Calculated properties

At the GGA-PBEsol level, a neutral Al vacancy (site 4 of 4) in Ga3Al4P6As (space group R3m) (42-atom cell) shows a net spin moment of the cell of 1 μB and a largest spin moment on one atom of 0.293 μB.
According to mBEEF, germanium at the nitrogen position (site 4 of 6) in MoSrN3 (space group P1, #1) (on 1 of 18 sublattice sites) has a net spin moment of the cell of 1 μB and a largest spin moment on one atom of 0.359 μB.
According to r²SCAN, chromium at the cadmium position in In2CdO4 (space group I41/amd, #141) (on 1 of 4 sublattice sites) (remark: doubtful: the moment doesn't fit the electron count, so bands are partly filled on this k-mesh) has a net spin moment of the cell of 3.778 μB and a largest spin moment on one atom of 3.158 μB.
According to vdW-DF, Re substituting for In in orthorhombic LaInO3 (space group Pnma) (1 in 8) has a net spin moment of the cell of 2 μB.
According to GGA-PBEsol, rhenium at the germanium position in Ge2N2O (space group Cmc21, #36) (12.5% Re doping) has a net spin moment of the cell of 1 μB and a largest spin moment on one atom of 0.402 μB.
At the LDA level, a neutral magnesium vacancy (site 3 of 3) in MoMg3O6 (space group R3, #146) (calculated in a cell of 70 atoms) shows a net spin moment of the cell of 2 μB and a largest spin moment on one atom of 0.229 μB.
At the r²SCAN level, ruthenium at the tantalum position in baddeleyite-type TaNO (on 1 of 8 sublattice sites) shows a net spin moment of the cell of 1 μB and a largest spin moment on one atom of 0.741 μB.
At the GGA-PBEsol level, bismuth at the tellurium position in Ga2S2Te (space group I41md, #109) (on 1 of 8 sublattice sites) shows a net spin moment of the cell of 1 μB and a largest spin moment on one atom of 0.330 μB.
According to r2SCAN+rVV10, germanium at the phosphorus position in Cd2RbCsP2 (space group P-3m1, #164) (on 1 of 8 sublattice sites) (remark: doubtful: the moment doesn't fit the electron count, so bands are partly filled on this k-mesh) has a net spin moment of the cell of 0.556 μB and a largest spin moment on one atom of 0.177 μB.
At the GGA-PBEsol level, a neutral gallium vacancy (site 1 of 2) in Ga2Mg3Si3N8 (space group P-4, #81) (calculated in a cell of 32 atoms) shows a net spin moment of the cell of 3 μB and a largest spin moment on one atom of 0.460 μB.
According to GGA-PBEsol, manganese at the bismuth position in trirutile Bi2MgO6 (on 1 of 8 sublattice sites) has a net spin moment of the cell of 1.926 μB and a largest spin moment on one atom of 1.747 μB.
At the optB88-vdW level, gold at the copper position in CuNaK2F6 elpasolite (on 1 of 4 sublattice sites) shows a net spin moment of the cell of 4 μB and a largest spin moment on one atom of 1.018 μB.
According to r2SCAN+rVV10, a neutral Ge interstitial in Ge3SiC4 (space group P-6m2) (32-atom cell) has a net spin moment of the cell of 1.938 μB and a largest spin moment on one atom of 0.106 μB.
According to HSE12s, Rh substituting for Co in CoPt3 (space group Pm-3m) (1 in 8) (remark: doubtful) has a net spin moment of the cell of 29.02 μB.
At the mBJ level, nitrogen at the sulfur position in ordered Li2S0.5Se0.5 (space group P4/mmm, #123) (on 1 of 4 sublattice sites) shows a net spin moment of the cell of 1 μB and a largest spin moment on one atom of 0.541 μB.
At the r2SCAN+D3(BJ) level, a neutral cadmium vacancy (site 1 of 2) in Zn2Cd2S3Se (space group R3m, #160) (calculated in a cell of 32 atoms) (remark: doubtful: the moment doesn't fit the electron count, so bands are partly filled on this k-mesh) shows a net spin moment of the cell of 1.542 μB and a largest spin moment on one atom of 0.216 μB.
At the GGA-PBEsol level, a neutral H interstitial in TiCo2Al2 (space group I4/mmm) (25-atom cell) (remark: doubtful) shows a net spin moment of the cell of 12.94 μB.
According to GGA-PBEsol, a neutral La vacancy (site 2 of 2) in La3ScO6 (space group Amm2) (30-atom cell) (remark: doubtful) has a net spin moment of the cell of 3 μB.
At the PBEsol+SOC level, Ge substituting for Se in zinc-blende MgSe (space group F-43m) (1 in 27) shows a net spin moment of the cell of 1.991 μB, a largest spin moment on one atom of 0.564 μB and a largest orbital moment on one atom, in size of 0.053 μB.
According to GGA-PBEsol, Re substituting for Ta in Ba4Ta2O9 (space group P63/m) (1 in 4) has a net spin moment of the cell of 2 μB and a largest spin moment on one atom of 0.850 μB.
According to r2SCAN+D3(BJ)-ATM, neutral nitrogen on the bromine site in Ba2CN2BrI (space group Cm, #8) (calculated in a cell of 28 atoms) (remark: doubtful: it relaxed to a cell whose proportions differ from the given one's by over 8%) has a net spin moment of the cell of 2 μB and a largest spin moment on one atom of 1.798 μB.
At the Hartree-Fock level, strontium at the potassium position in CuAuK4As2 (space group C2/m, #12) (on 1 of 16 sublattice sites) (remark: doubtful: the k-mesh, or the interpolation on it, may be too coarse) shows a net spin moment of the cell of 1 μB.
According to r²SCAN, Al substituting for Ni (site 3 of 5) in Ni7Cu5 (space group Pmm2) (1 in 21) (remark: doubtful: two programs disagree under PBEsol) has a net spin moment of the cell of 10.31 μB.
According to r2SCAN+rVV10, S substituting for O (6-fold site) in Ba3LaRu2O9 (space group P63/mmc) (1 in 18) has a net spin moment of the cell of 6 μB and a largest spin moment on one atom of 0.874 μB.